Simulation summary

Calculations on hexagonal W4TaC5 in P-6m2 with LDA yield an electronic density of states near the Fermi level (within about 0.2 eV) of 0.261 states/eV per atom.